First-principles data

DFT (PBE) run on Cd1 Pb2 Sr3 in #164 finished: theoretical density = 6.32 g/cc, energy relative to competing phases = 32 meV atom⁻¹, E_coh per atom = 2.40 eV atom⁻¹, N(EF) = 0.62 per eV per atom
r2SCAN+rVV10 run on Cl6 Cu1 Fe1 K2 in #128 finished: theoretical density = 3.02 g/cc, energy relative to competing phases = -7 meV atom⁻¹, E_coh per atom = 3.43 eV atom⁻¹
DFT (r2SCAN) run on Fe1 N2 Ti1 in #141 finished: theoretical density = 5.78 g/cc, energy relative to competing phases = 63 meV atom⁻¹, E_coh per atom = 5.72 eV atom⁻¹, N(EF) = 0.31 per eV per atom
DFT (r2SCAN) run on Cr1 Cs2 H6 Mg1 in #164 finished: theoretical density = 3.29 g/cc, energy relative to competing phases = 1 meV atom⁻¹, E_coh per atom = 2.33 eV atom⁻¹
r2SCAN+rVV10 run on B2 Dy1 I1 O4 in #2 finished: theoretical density = 4.88 g/cc, energy relative to competing phases = 75 meV atom⁻¹
DFT (PBE) run on Ca2Ni in R-3m finished: theoretical density = 2.57 g/cc, E_coh per atom = 2.84 eV atom⁻¹, N(EF) = 0.38 per eV per atom
r2SCAN+rVV10 run on Co1 K4 Ni1 P4 in #12 finished: theoretical density = 2.77 g/cc, E_coh per atom = 3.29 eV atom⁻¹
DFT (r2SCAN) run on Ba1 K1 O4 Os1 in #107 finished: theoretical density = 6.93 g/cc, E_coh per atom = 5.13 eV atom⁻¹
vdW-DF3-opt2 run on Bi2ZnTiO6 (bismuth zinc titanate) in #8 finished: theoretical density = 7.45 g/cc, energy relative to competing phases = 38 meV atom⁻¹
DFT (PBE) run on CaTa2O6 (calcium metatantalate) in #26 finished: theoretical density = 6.92 g/cc, energy relative to competing phases = 21 meV atom⁻¹, E_coh per atom = 7.10 eV atom⁻¹
r2SCAN+rVV10 run on Rb1 S2 Tb1 in #166 finished: theoretical density = 4.71 g/cc, energy relative to competing phases = -193 meV atom⁻¹
r2SCAN+rVV10 run on Ag1 Cu1 S4 in #10 finished: theoretical density = 4.64 g/cc, energy relative to competing phases = 19 meV atom⁻¹, E_coh per atom = 3.40 eV atom⁻¹, N(EF) = 0.42 per eV per atom
DFT (r2SCAN) run on Na3Zn2SbO6 in C2/m finished: theoretical density = 5.21 g/cc, energy relative to competing phases = -14 meV atom⁻¹, E_coh per atom = 3.93 eV atom⁻¹
DFT (r2SCAN) run on O4 Sc1 Sr2 in #139 finished: theoretical density = 4.49 g/cc, energy relative to competing phases = 109 meV atom⁻¹, E_coh per atom = 5.72 eV atom⁻¹, N(EF) = 0.59 per eV per atom
DFT (PBE) run on Ta4Co3B2 in Cmmm finished: theoretical density = 13.46 g/cc, energy relative to competing phases = 113 meV atom⁻¹, E_coh per atom = 7.07 eV atom⁻¹, N(EF) = 0.67 per eV per atom
r2SCAN+rVV10 run on Al1 Cs1 O6 Ti2 in #15 finished: theoretical density = 4.23 g/cc, E_coh per atom = 6.34 eV atom⁻¹
DFT (PBE) run on Ag1 Cl6 Cs2 Rh1 in #225 finished: theoretical density = 4.18 g/cc, energy relative to competing phases = -7 meV atom⁻¹, E_coh per atom = 3.02 eV atom⁻¹
r2SCAN+rVV10 run on Fe1 S2 Ti1 in #164 finished: theoretical density = 4.71 g/cc, energy relative to competing phases = 93 meV atom⁻¹, E_coh per atom = 5.09 eV atom⁻¹, N(EF) = 0.63 per eV per atom
r2SCANh run on Ba2TaMoO6 in Fm-3m finished: theoretical density = 7.82 g/cc
DFT (r2SCAN) run on Eu1 Se2 Sr1 in #186 finished: theoretical density = 5.46 g/cc, energy relative to competing phases = 60 meV atom⁻¹, E_coh per atom = 4.55 eV atom⁻¹
DFT (r2SCAN) run on BeSiP2 in I-42d finished: theoretical density = 2.46 g/cc, energy relative to competing phases = -153 meV atom⁻¹
DFT (PBE) run on C1 Nb2 S2 in #164 finished: theoretical density = 4.90 g/cc, energy relative to competing phases = 12 meV atom⁻¹, E_coh per atom = 6.50 eV atom⁻¹, N(EF) = 0.29 per eV per atom
DFT (r2SCAN) run on Ga3 Si1 Zr5 in #193 finished: theoretical density = 6.62 g/cc, energy relative to competing phases = 85 meV atom⁻¹, E_coh per atom = 5.30 eV atom⁻¹, N(EF) = 0.66 per eV per atom
DFT (r2SCAN) run on Ba2 I1 Na1 O6 in #225 finished: theoretical density = 5.97 g/cc, energy relative to competing phases = -81 meV atom⁻¹, E_coh per atom = 4.36 eV atom⁻¹
DFT (r2SCAN) run on Ni1 P1 W1 in #189 finished: theoretical density = 12.45 g/cc, E_coh per atom = 5.69 eV atom⁻¹, N(EF) = 0.80 per eV per atom
r2SCAN+U run on 6H-cesium manganese fluoride finished: theoretical density = 4.79 g/cc, energy relative to competing phases = -17 meV atom⁻¹
DFT (PBE) run on spinel CuNi2S4 finished: theoretical density = 4.65 g/cc, energy relative to competing phases = -6 meV atom⁻¹, E_coh per atom = 3.93 eV atom⁻¹, N(EF) = 0.64 per eV per atom [expt.: density 4.76 g/cm³ (fletcherite)]
r2SCAN+rVV10 run on Y2Mn3P2O2 in Cmcm finished: theoretical density = 5.12 g/cc, energy relative to competing phases = 41 meV atom⁻¹, E_coh per atom = 5.49 eV atom⁻¹, N(EF) = 0.17 per eV per atom
DFT (r2SCAN) run on Nb1 O6 Ru1 Sr1 in #162 finished: theoretical density = 4.95 g/cc, energy relative to competing phases = 19 meV atom⁻¹, E_coh per atom = 5.89 eV atom⁻¹
DFT (r2SCAN) run on Al1 Mn1 Ni6 in #225 finished: theoretical density = 8.16 g/cc, energy relative to competing phases = 16 meV atom⁻¹, E_coh per atom = 4.64 eV atom⁻¹, N(EF) = 0.54 per eV per atom
DFT (r2SCAN) run on Co2 O6 Sr1 Y1 in #8 finished: theoretical density = 5.98 g/cc, energy relative to competing phases = 111 meV atom⁻¹, E_coh per atom = 5.48 eV atom⁻¹
r2SCAN+U run on Cl6 Mn1 Pd1 Rb2 in #123 finished: theoretical density = 3.60 g/cc, energy relative to competing phases = 16 meV atom⁻¹, N(EF) = 0.08 per eV per atom